Simulation summary

PBEsol on HSE06 geometries run on HfZrO4 (Pc), Sc on Hf's site next to a vacancy of O, polar orthorhombic phase, Hf and Zr in alternate (001) planes, charge 0, spin 1/2, on the O site with 2 Hf and 1 Zr at a mean 2.11 Å, about C1 symmetry finished: combined contribution of all hafnium atoms to the net spin magnetisation = 0.16 electrons, combined contribution of all oxygen atoms to the net spin magnetisation = 0.35 electrons, combined contribution of all scandium atoms to the net spin magnetisation = 0.19 electrons, combined contribution of all zirconium atoms to the net spin magnetisation = 0.29 electrons
DD-PBE0 on HSE06 geometries run on baddeleyite-type HfO2, S–N complex (S_O–N_O), charge state 0, total spin 1/2, O sites with CN = 4 (avg. O–Hf 2.20 Å) and CN = 3 (avg. 2.08 Å), point group ≈ C1 (remark: this charge is never the stable one) finished: combined contribution of all hafnium atoms to the net spin magnetisation = 0.05 electrons, combined contribution of all nitrogen atoms to the net spin magnetisation = 0.44 electrons, combined contribution of all oxygen atoms to the net spin magnetisation = 0.13 electrons, combined contribution of all sulfur atoms to the net spin magnetisation = 0.38 electrons